DFT results

With r2SCAN+rVV10, we obtain for a surface O atom (bonded to 2 Ga and Zn, and to In of the adsorbate; 0.5 Å below the adsorbate-free surface's top heavy atom) beside the adsorbed product of the step O-H* + In(acac)3 → O-In(acac)2* + Hacac on amorphous InGaZnO4 bearing 6.9 OH groups per square nanometer (adsorbate coverage of 0.86 per nm²) (remark: one small patch, and a learned potential made the glass; the surface is metastable, as it has a lower form; the product may have lower forms) a smallest bond length d(O–Ga) of 1.92 angstrom, a longest O–Ga bond length of 2.13 angstrom, an O–Zn bond length of 1.93 angstrom and a bond length between surface O and adsorbate In of 2.21 angstrom.